Simulation summary

RuNiSi2 (space group Pmc21) by PET-OMat-S (machine-learned potential) -> K0 191 GPa
B19 PdTi, +3% uniaxial strain along [010] by PET-MAD-S 1.6 (machine-learned potential) (remark: without LO-TO splitting) -> highest-frequency Γ mode without LO–TO splitting 239 cm-1
wurtzite aluminum monophosphide, -3.6% biaxial strain in the (11-20) plane by DFT (LDA) -> V/N 19 Å^3/atom
paraelectric caesium dihydrogen phosphate, -3% uniaxial strain along [001] by DFT-r2SCAN -> lowest optical phonon frequency at Γ (imaginary shown as negative) -762.1 cm-1, ⟨ε∞⟩ 2.352, n_avg (long-wavelength limit, mean over directions) 1.534 [observed: unstrained CsH2PO4 (P21/m): refractive index 1.508 (at 589 nm, least principal value, optical microscopy)]